When orthorhombic Al2S3 (Pna21) is calculated with r2SCAN, the onset of strong absorption (10 per μm) is 3.730 eV, the reflectance at 589 nm is 20.43 %, the refractive index at 589 nm is 2.649, the extinction coefficient at 589 nm is 0.000, the refractive index at 193 nm is 3.123 and the extinction coefficient at 193 nm is 1.952. When tetragonal SiGe (P-4m2) (+1.5% biaxial strain in (100), no Poisson relaxation) is calculated with r2SCAN, the onset of strong absorption (10 per μm) is 2.074 eV, the reflectance at 589 nm is 44.23 %, the refractive index at 589 nm is 4.909, the extinction coefficient at 589 nm is 0.541, the refractive index at 193 nm is 0.918 and the extinction coefficient at 193 nm is 2.712. When skippenite (Bi2Se2Te) (R-3m) (+3.6% axial strain in the [0001] direction) is calculated with HSEsol, the onset of strong absorption (10 per μm) is 1.826 eV, the reflectance at 589 nm is 54.64 %, the refractive index at 589 nm is 6.131, the extinction coefficient at 589 nm is 1.794, the refractive index at 193 nm is 0.936 and the extinction coefficient at 193 nm is 1.508. When monoclinic Al2SeSCl2 (Pm) (-1.2% axial strain in the [010] direction) is calculated with MN12-SX, the onset of strong absorption (10 per μm) is 5.611 eV, the reflectance at 589 nm is 11.14 %, the refractive index at 589 nm is 2.002, the extinction coefficient at 589 nm is 0.000, the refractive index at 193 nm is 3.025 and the extinction coefficient at 193 nm is 0.572. We ran evGW@r²SCAN on Mg4SSe2Te (Ama2) and found that its onset of strong absorption (10 per μm) is 5.580 eV, its reflectance at 589 nm is 11.99 %, its refractive index at 589 nm is 2.059, its extinction coefficient at 589 nm is 0.000, its refractive index at 193 nm is 3.286 and its extinction coefficient at 193 nm is 0.836. When Zr4O4TeS3 (I4mm) is calculated with rev-vdW-DF2, the onset of strong absorption (10 per μm) is 2.019 eV, the reflectance at 589 nm is 37.47 %, the refractive index at 589 nm is 4.043, the extinction coefficient at 589 nm is 0.655, the refractive index at 193 nm is 1.958 and the extinction coefficient at 193 nm is 1.762. When reidite (ZrSiO4) (I41/a) (at 8 GPa) is calculated with HSE06, the onset of strong absorption (10 per μm) is 6.385 eV, the reflectance at 589 nm is 10.27 %, the refractive index at 589 nm is 1.944, the extinction coefficient at 589 nm is 0.000, the refractive index at 193 nm is 2.433 and the extinction coefficient at 193 nm is 0.174. As measured, ZrSiO4 (phase not stated) at ambient pressure has a refractive index of 1.96 (mean index). We ran PBE0 on trigonal HgCd5SSe5 (P3m1) and found that its onset of strong absorption (10 per μm) is 3.031 eV, its reflectance at 589 nm is 22.07 %, its refractive index at 589 nm is 2.747, its extinction coefficient at 589 nm is 0.242, its refractive index at 193 nm is 2.223 and its extinction coefficient at 193 nm is 1.408.